Calculated properties

| Formula | Symmetry | System | Functional | Remark | Result |
|---|---|---|---|---|---|
| a-GaZnO (Ga:Zn = 1:2) | - | O atom (bonded to 1 Ga and 2 Zn; 3.00 Å from the defect) at an O vacancy holding one H (charge +1; as H on metal; the missing O was bonded to 1 Ga and 2 Zn; nearest metals Ga at 1.7 Å, Zn at 2.0 Å, Zn at 2.1 Å, Ga at 3.0 Å and Zn at 3.4 Å) | LAK on r²SCAN geometries | such values missed their lab check; a learned potential made the glass | quadrupole coupling C_Q of ¹⁷O 3.62 MHz |
| BH2 adsorbed on Mo(110) precovered with 2.7 N(CH3)2 per nm² | - | 1.12 nm² cell | rev-vdW-DF2 | - | net Bader charge on the adsorbate -0.75 e; work function change on adsorption -0.03 eV; highest harmonic wavenumber of the adsorbate 2257 cm-1 |
| the reaction Al(CH3O)(CH3)* → Al(CH3)* + CH3O* on Al-terminated D023-ZrAl3(110) | - | - | RPBE//rev-vdW-DF2 | - | activation barrier from the adsorbed reactant 0.65 eV |
| a-InGaZnO (In:Ga:Zn = 1:1:2) | - | O atom (neighbours Ga at 1.79 Å (which has 4 O), Zn at 1.97 Å (4 O), In at 2.06 Å (5 O); 2.7 Å from the defect) at an O vacancy (charge +2; the missing O was bonded to 2 Ga and 1 Zn; nearest metals Zn at 2.6 Å, Ga at 2.9 Å, Ga at 3.0 Å, Zn at 3.1 Å and Zn at 3.2 Å) | r2SCAN | such values missed their lab check; a learned potential made the glass; includes a lasting rearrangement of the glass | quadrupole coupling C_Q of ¹⁷O 4.62 MHz; field-gradient asymmetry η 0.24 |
| Ir(111), with a quarter layer of O in fcc hollows (2×2) | - | band of the skeletal bend at CH bonded to two C and Ru (mixed with the antisymmetric Ru-C stretch of CH bonded to two C and Ru; skeletal bend at C bonded to two C, Ir and Ru; the lower in wavenumber of 2 such; 4 modes per cell) at the reacting site after the step RuCp2 → C10H9Ru* + H* (RuCp2 dissociates at a C-H bond of a ring), 1.0 nm² cell | PBEsol | such values missed their lab check in r2SCAN+rVV10; the product may have lower forms | harmonic wavenumber (intensity-weighted mean) 575 cm-1 |
| wurtzite AlN | P63mc | interstitial As, charge -1 | HSE06 (partly with r²SCAN force constants) + T-matrix | not checked against measurements; the defect's scattering is probably a little low; a charged defect's resonance can depend on the cell's size; rough, as a distortion around the defect is nearly unstable | lowest resonant phonon-scattering frequency (sharp or broad, from the scattering phase shifts) 2.0 THz |
| reaction Ti(CH3)2Cp2(g) + SiH4(g) → TiSi(s) + 16/7 CpH(g) + 2 H2(g) + 4/7 CH4(g) | - | - | ωB97M-V with measured sublimation enthalpies and rev-vdW-DF2's formation energy of the solid | this method missed its lab check | reaction enthalpy at 298 K -0.01 eV |
| SH/H-terminated Ge(100)-(2×1) (one of each per dimer, all SH on the same side of the dimer row) | - | band of the S-H stretch of weakly hydrogen-bonded SH bonded to Ge (the higher in wavenumber of 2 such; one mode per cell) at the reacting site after the step S-H* + Hf(NMe2)4 → S-Hf(NMe2)3* + HNMe2, cell area 1.3 nm² | PBEsol | the product may have lower forms | mean length of the stretching bonds 1.367 Å |
| beta-Ga2O3 | C2/m | Mo on Ga's site, on the Ga site with 6 O neighbours at a mean 2.00 Å, net spin 2 μB at charge +1 and 3 μB at charge 0 | HISS | the host also self-traps holes; from an extrapolated curve; such barriers missed their lab check, and real ones can be far lower | classical capture barrier from the configuration-coordinate curves (hole capture at charge 0) 1.58 eV |
| clean C54-TiSi2(001) | - | Si atom (in C3H9Si; bonded to 3 C, and to Si of the surface) of reacted SiMe3F (split into C3H9Si (on Si and Ti) and F (on Ti)), adsorbate coverage of 0.64 per nm² | PBEsol ΔSCF on r²SCAN+rVV10 geometries | not checked against measurements; the thin slab distorts; the surface is metastable, as it has a lower form; other products may be lower | core-level Si 2p3/2 binding-energy shift (relative to Si bonded to F and 3 C in gaseous SiMe3F, after adding the adsorbate-free surface's work function) -3.09 eV |
| carbon | Fd-3m, #227 | S substitutional (S_C), N↑ − N↓ equivalent to 0 μB at q = 0 and 1 μB at q = -1 | r2SCAN | a lower electronic state was found; one charge would lose its carrier to a band; such energies were too low in their lab check | vertical photoionization energy (electron release from charge -1) 0.12 eV; vertical emission energy if radiative (hole capture at charge -1) 4.24 eV |
| gaseous Ta(CF3)F4 | - | name: tetrafluoro(trifluoromethyl)tantalum | binary-encounter-Bethe (BEB) theory on G0W0 levels//ωB97X-D3(BJ) | not checked against measurements | peak total electron-impact ionization cross section 13.2 Å²; electron energy at the peak of the ionization cross section 117 eV |
| monoclinic ZrO2 | P21/c | Ti on Zr's site, charge -1, spin 1/2, about C1 symmetry, nucleus: Zr with 7 O at 2.08 to 2.27 Å, 3.45 Å from the atom with the most spin | r²SCAN on HSE06 geometries | hardly checked against measurements for such a metal; the isotropic part lacks core polarization; in a test radical the isotropic part was over 25% off the all-electron value | axial ⁹¹Zr hyperfine coupling b (A∥ = a + 2b) 0.21 MHz |
| OH/NH-terminated β-Si3N4(0001) (6.0 OH nm⁻², 6.0 NH nm⁻²) | - | band of the N-H stretch of hydrogen-bonded NH bonded to two Si (one mode per cell) at the reacting site after the step O-H* + HfCl4 → O-HfCl3* + HCl, cell area 1.5 nm² | HSE06-D3(BJ) | not checked against measurements; the product may have lower forms | infrared intensity (per cell, field normal to the surface) 32 km/mol |
| gaseous GeMeI3 | - | name: triiodo(methyl)germane | binary-encounter-Bethe (BEB) theory on Hartree-Fock orbitals with an ωB97M-V threshold | this method missed its lab check | peak total electron-impact ionization cross section 21.2 Å² |
| a-GaZnO (Ga:Zn = 1:1) | - | O atom (bonded to 3 Ga; 3.37 Å from the defect) at interstitial H (charge +1; as a hydroxyl; nearest metals Zn at 2.5 Å, Ga at 2.5 Å, Ga at 2.5 Å, Ga at 2.6 Å and Zn at 2.8 Å) | r2SCAN | not checked against measurements; a learned potential made the glass; includes a lasting rearrangement of the glass; without the cell's charged background, about 0.2 eV higher per unit of positive charge; with the core hole its sign may differ | initial-state O 1s binding-energy shift (relative to its element's mean in the defect-free film) 0.24 eV; initial-state O 1s binding-energy shift (relative to the same atom without the defect) -0.24 eV |
| aqueous conversion of [Ru(HO2)3(H2O)3]⁺ (distorted octahedral, singlet, ligand bound by 3 O, protonated at O ×3) to [Ru(HO2)3(H2O)3]⁺ (octahedral, triplet, ligand bound by 3 O, protonated at O ×3) | - | ligand, in any protonation state: peroxide | LC-ωPBE-D3(BJ)/SMD//B3LYP-D4 with no outer waters | not checked against measurements; a structure keeps a stray imaginary mode | standard Gibbs energy change at 25 °C 6.1 kJ/mol |
| an intermediate of the gas-phase ligand exchange Rh(hfac)(CO)2 + AlH(CH3)2 → RhH(CO)2 + Al(hfac)(CH3)2 | - | singlet, with both the old and the new bonds; hfac: hexafluoroacetylacetonate | ωB97X-D3(BJ) | - | Al-O distance (bond that the reaction forms) 1.84 Å; Al-O Mayer bond order (bond that the reaction forms) 0.64 |
| MgF2(110) | - | reaction Mg(Me2amd)* + F* → Mg vacancy + MgF(Me2amd)(g) (Me2amd = N,N'-dimethylacetamidinate) at a top Mg atom (originally bonded to 5 F), 1.58 nm² cell | r²SCAN+rVV10 | not checked against measurements | desorption energy of the etch product 5.72 eV |
| amorphous In-Ga-Zn oxide (In:Ga:Zn = 2:3:1) | - | O atom (neighbours Ga at 1.86 Å (which has 4 O), In at 2.13 Å (5 O), In at 2.14 Å (6 O); 3.25 Å from the defect) at an O vacancy (charge +2; the missing O was bonded to 2 In and 1 Ga; nearest metals In at 2.1 Å, In at 2.4 Å, Ga at 2.8 Å, Ga at 3.1 Å and Zn at 3.3 Å) | r2SCAN | not checked against measurements; a learned potential made the glass; includes a lasting rearrangement of the glass; without the cell's charged background, about 0.2 eV higher per unit of positive charge; with the core hole its sign may differ | initial-state O 1s binding-energy shift (relative to its element's mean in the defect-free film) -0.34 eV; initial-state O 1s binding-energy shift (relative to the same atom without the defect) -0.64 eV |
| the reaction SiHCl3* → SiHCl2* + Cl* on Si-terminated NiSi2(111) precovered with 15.6 Si per nm² | - | 1.15 nm² cell | harmonic transition-state theory on rev-vdW-DF2 | this method missed its lab check on clean surfaces' barriers; the saddle is mainly another motion than the bond's breaking | log10 of the forward rate constant in s⁻¹ (200 °C) 8.1; log10 of the forward rate constant in s⁻¹ (300 °C) 8.8; log10 of the forward rate constant in s⁻¹ (400 °C) 9.3; log10 of the reaction probability per collision from the gas (300 °C) -4.5 |
| rhenium | P6_3/mmc, #194 | unsupported (0001) film with a thickness of 1.12 nm, made, 5-layer slab at 300 K, current in the [1-100] direction | RPBE on rescaled r²SCAN geometries | not checked against measurements | ballistic conductance per width 18.4 G₀/nm; ballistic conductance per cross-sectional area 1.27 ×10¹⁵ S/m²; ratio to the bulk's ballistic conductance per area 1.15; ratio to the bulk's conductivity (at the same constant relaxation time) 1.29 |
| OH⁻ attack on the Si-Si bond of SiF3-SiH2BH3⁻ in water (cluster model of B-doped silicon) | - | 3 added explicit waters, c(etchant) = 1 mol/L, along the associative path | ωB97M-V/SMD//B3LYP-D4 | this method missed its lab check; continuum solvation is poor at so high a charge | gas-phase electronic part of the Gibbs energy barrier at 25 °C 166.9 kJ/mol; continuum solvation part of the Gibbs energy barrier at 25 °C -25.2 kJ/mol; zero-point part of the Gibbs energy barrier at 25 °C -15.0 kJ/mol; thermal enthalpy part of the Gibbs energy barrier at 25 °C 0.6 kJ/mol; entropic (-TΔS) part of the Gibbs energy barrier at 25 °C -2.5 kJ/mol |
| Al-terminated Al3Ta(110) surface with one Al atom at 1.1 Å depth replaced by Pd | - | - | rev-vdW-DF2 | this method missed its lab check on pure metals | substitution energy (Pd taken from solid Pd, Al returned to solid Al) -0.14 eV; segregation energy (from the like site 4.0 Å deep, negative if this site is favored) -0.51 eV |